DFT (r2SCAN) predicts that argon at an interstitial site (Ar_i) in TaN (space group #189) (at 1 bar Ar, assuming no compound formation) (remark: not checked against measurements; the small cell strains the interstitial, raising its energy) has a log₁₀ ceq (dissolved Ar atoms per host atom, T = 100 °C) of -188.1, a log₁₀ ceq (dissolved Ar atoms per host atom, T = 400 °C) of -107.7 and a log₁₀ ceq (dissolved Ar atoms per host atom, T = 800 °C) of -70.5.

RPBE on rescaled r2SCAN geometries predicts that argon at an interstitial site (Ar_i) in Ru2Al3 (space group #139) (at 1 bar Ar, assuming no compound formation) (remark: not checked against measurements; the small cell strains the interstitial, raising its energy) has a log₁₀ ceq (dissolved Ar atoms per host atom, T = 100 °C) of -157.2, a log₁₀ ceq (dissolved Ar atoms per host atom, T = 400 °C) of -90.4 and a log₁₀ ceq (dissolved Ar atoms per host atom, T = 800 °C) of -59.4.